tetragonal CdZn2BeS4 [#111] was studied in r2SCAN, where its mass per unit volume equals 4.055 g/cm³, its ⟨dNN⟩ equals 2.246 Å, its lattice constant a equals 5.414 Å, its unit-cell edge length c equals 5.314 Å, its average nearest-neighbor distance around Cd (CN = 4) equals 2.491 Å and its average nearest-neighbor distance around Zn (CN = 4) equals 2.349 Å.
Within r2SCAN, InGa5BSb7 [R3m] is found to have a mass per unit volume of 5.583 g/cm³, a ⟨dNN⟩ of 2.591 Å, a lattice constant a of 4.296 Å, a unit-cell edge length c of 74.06 Å and a mean distance between the boron site and the 4 closest atoms of 2.497 Å.
Within r2SCAN, tetragonal AuAgCo4Hf2 [#139] is found to have a mass per unit volume of 13.17 g/cm³, a ⟨dNN⟩ of 2.674 Å, a lattice constant a of 5.628 Å, a unit-cell edge length c of 7.144 Å, an average nearest-neighbor distance around Au (CN = 12) of 2.721 Å and an average nearest-neighbor distance around Ag (CN = 12) of 2.721 Å.
Nowotny–Juza ZnLiN was studied in PBEsol, where its mass per unit volume equals 5.027 g/cm³, its ⟨dNN⟩ equals 2.100 Å, its lattice constant a equals 4.850 Å and its mean distance between the nitrogen site and the 8 closest atoms equals 2.100 Å. When it is measured, the density is 4.61 g/cm³ (antifluorite type) and a = 4.877 Å (fluorite type).
Within r2SCAN, rhombohedral AlTi2N [#160] is found to have a mass per unit volume of 4.341 g/cm³, a ⟨dNN⟩ of 2.260 Å, a lattice constant a of 2.968 Å, a unit-cell edge length c of 20.57 Å and a d_min(Al–any atom) of 2.824 Å. In experiments on AlTi2N (P63/mmc), the density is 4.3 g/cm³.
Within r2SCAN, monoclinic HgSn2Pb2Te5 [#8] is found to have a mass per unit volume of 7.335 g/cm³, a ⟨dNN⟩ of 2.963 Å, a lattice constant a of 8.017 Å, a unit-cell edge length b of 4.576 Å, a unit-cell edge length c of 18.41 Å and an interaxial angle β in the conventional cell of 92.67 °.
tetragonal AuBS2 [#122] was studied in r2SCAN, where its mass per unit volume equals 7.048 g/cm³, its ⟨dNN⟩ equals 2.092 Å, its lattice constant a equals 5.351 Å, its unit-cell edge length c equals 8.950 Å and its mean distance between the gold site and the 4 closest atoms equals 2.498 Å.
Within r2SCAN, trigonal SnKAs [#156] is found to have a mass per unit volume of 4.043 g/cm³, a ⟨dNN⟩ of 2.918 Å, a lattice constant a of 4.131 Å, a unit-cell edge length c of 6.468 Å and a mean distance between the potassium site and the 3 closest atoms of 3.296 Å.
rhombohedral Zn4BeS2Se3 [#160] was studied in HSE06, where its mass per unit volume equals 4.582 g/cm³, its ⟨dNN⟩ equals 2.344 Å, its lattice constant a equals 3.877 Å, its unit-cell edge length c equals 47.75 Å and its mean distance between the beryllium site and the 4 closest atoms equals 2.287 Å.
tetragonal ZnLuCa [#107] was studied in r2SCAN, where its mass per unit volume equals 5.812 g/cm³, its ⟨dNN⟩ equals 3.023 Å, its lattice constant a equals 3.533 Å, its unit-cell edge length c equals 12.84 Å and its mean distance between the lutetium site and the 4 closest atoms equals 2.941 Å.
orthorhombic Mo5CrV4 [#38] was studied in r2SCAN, where its mass per unit volume equals 8.621 g/cm³, its ⟨dNN⟩ equals 2.627 Å, its lattice constant a equals 4.314 Å, its unit-cell edge length b equals 4.313 Å, its unit-cell edge length c equals 15.23 Å and its average nearest-neighbor distance around Cr (CN = 8) equals 2.630 Å.
tetragonal InCu2BTe4 [#82] was studied in HSE06, where its mass per unit volume equals 6.083 g/cm³, its ⟨dNN⟩ equals 2.438 Å, its lattice constant a equals 5.962 Å, its unit-cell edge length c equals 11.72 Å and its mean nearest-neighbour (NN) separation for tellurium equals 2.297 Å.
SrMoS4 [I41/a] was studied in r2SCAN, where its mass per unit volume equals 3.286 g/cm³, its ⟨dNN⟩ equals 2.342 Å, its lattice constant a equals 6.351 Å, its unit-cell edge length c equals 15.63 Å and its average distance from the S site to its first coordination shell equals 2.192 Å.
tetragonal Al2Ni4TiSc [#123] was studied in r2SCAN, where its mass per unit volume equals 6.079 g/cm³, its ⟨dNN⟩ equals 2.541 Å, its lattice constant a equals 4.182 Å, its unit-cell edge length c equals 5.959 Å and its mean distance between the nickel site and the 14 closest atoms equals 2.738 Å.
Within HSE06, Li2CdSnTe2Se2 [Fmm2] is found to have a mass per unit volume of 4.653 g/cm³, a ⟨dNN⟩ of 2.618 Å, a lattice constant a of 8.559 Å, a unit-cell edge length b of 8.870 Å, a unit-cell edge length c of 12.38 Å and an average nearest-neighbor distance around Te (CN = 4) of 2.762 Å.
tetragonal HgK2F5 [#123] was studied in r2SCAN, where its mass per unit volume equals 4.018 g/cm³, its ⟨dNN⟩ equals 2.327 Å, its lattice constant a equals 5.892 Å, its unit-cell edge length c equals 4.449 Å and its mean distance between the potassium site and the 10 closest atoms equals 3.027 Å.
tetragonal GaAuS2 [#122] was studied in HSE06, where its mass per unit volume equals 6.451 g/cm³, its lattice constant a equals 5.656 Å and its mean distance between the gold site and the 4 closest atoms equals 2.516 Å.
rhombohedral Al2Co6ZrY3 [#160] was studied in r2SCAN, where its mass per unit volume equals 6.880 g/cm³, its ⟨dNN⟩ equals 2.561 Å, its lattice constant a equals 5.253 Å, its unit-cell edge length c equals 23.20 Å, its average nearest-neighbor distance around Zr (CN = 16) equals 3.001 Å and its average nearest-neighbor distance around Y (CN = 16) equals 3.023 Å.
Ba3Sr3P3ICl2 [Cm] was studied in r2SCAN, where its mass per unit volume equals 3.860 g/cm³, its ⟨dNN⟩ equals 3.112 Å, its lattice constant a equals 7.932 Å, its unit-cell edge length b equals 13.74 Å, its unit-cell edge length c equals 8.069 Å and its interaxial angle β in the conventional cell equals 109.1 °.
Within r2SCAN+rVV10, MoSe2 [R-3m] is found to have a mass per unit volume of 6.944 g/cm³, a ⟨dNN⟩ of 2.545 Å, a lattice constant a of 3.288 Å, a unit-cell edge length c of 19.45 Å and a mean distance between the molybdenum site and the 6 closest atoms of 2.545 Å. Measurements on MoSe2 (P63/mmc) find a density of 6.9 g/cm³.
Within r2SCAN, tetragonal ZnBa2O2ClBr [#107] is found to have a mass per unit volume of 5.386 g/cm³, a ⟨dNN⟩ of 2.546 Å, a lattice constant a of 4.222 Å, a unit-cell edge length c of 16.86 Å and a mean distance between the barium site and the 4 closest atoms of 2.748 Å.
tetragonal ZnScBa [#123] was studied in r2SCAN, where its mass per unit volume equals 4.656 g/cm³, its ⟨dNN⟩ equals 3.174 Å, its lattice constant a equals 3.568 Å, its unit-cell edge length c equals 13.87 Å and its mean distance between the scandium site and the 5 closest atoms equals 2.950 Å.
BaMoO4 [Cmcm] was studied in PBEsol (remark: doubtful), where its mass per unit volume equals 4.414 g/cm³. Experiment gives BaMoO4 (tetragonal, I41/a) a density of 5.01 g/cm³ (298 K).
monoclinic AlGaInPTe3 [#8] was studied in r2SCAN, where its mass per unit volume equals 4.990 g/cm³, its ⟨dNN⟩ equals 2.539 Å, its lattice constant a equals 13.84 Å, its unit-cell edge length b equals 4.139 Å, its unit-cell edge length c equals 7.353 Å and its interaxial angle β in the conventional cell equals 98.98 °.